HSE06+SOC predicts that free holes in Ba3Ti3O6(BO3)2 in P-62m, no. 189 (remark: The holes are so heavy that they may hop rather than move in bands, which the calculation assumes) has a Seebeck coefficient (1e+18 cm⁻³ doping, 600 K) of 814 μV/K, a Seebeck coefficient (1e+19 cm⁻³ doping, 600 K) of 615 μV/K, a Seebeck coefficient (1e+20 cm⁻³ doping, 600 K) of 417 μV/K and a Seebeck coefficient (1e+21 cm⁻³ doping, 600 K) of 218 μV/K. r²SCAN+SOC gives electron carriers in β-SrSi2 in I41/amd, no. 141 (remark: The undoped crystal's own electrons and holes change the coefficient by 10 μV/K or more up to 10²¹ per cm³ at 300 K, up to 10²¹ at 600 K and up to 10²¹ at 900 K, and the second set's often at heavier doping and lower temperature too. Those values hang on the overlap, and on giving electrons and holes the same relaxation time. r2SCAN can close a real gap. HSE06 gives these bands no gap) a Seebeck coefficient (1e+18 cm⁻³ doping, 600 K) of -2 μV/K, a Seebeck coefficient (1e+19 cm⁻³ doping, 600 K) of -2 μV/K, a Seebeck coefficient (1e+20 cm⁻³ doping, 600 K) of -2 μV/K and a Seebeck coefficient (1e+21 cm⁻³ doping, 600 K) of -3 μV/K.